When MoS$_2$Se$_2$Ti (space group P$\bar{6}$m2) is calculated with LDA (remark: doubtful: it includes the strain energy of another functional's geometry), the ΔE$_f$ is -1.02 eV per atom. We ran PBE on FeMnO$_3$ (space group R3c) and found that its ΔE$_f$ is -1.49 eV per atom. When MgZrS3 (space group P1) is calculated with PBEsol (remark: doubtful: it relaxed to a cell whose proportions differ from the given one's by over 8%), the ΔE$_f$ is -1.43 eV per atom. We ran revTPSS on Pt2GeSi (space group Pmc21) (remark: doubtful: it includes the strain energy of another functional's geometry) and found that its ΔE$_f$ is -0.59 eV per atom.